First-principles data

With revPBE, we obtain for WSiC<sub>2</sub> [P-4m2] (remark: doubtful: the cell and its end members may not have kept one structure) an energy of mixing from SiC and WC in the F-43m structure of 329.3 meV/atom.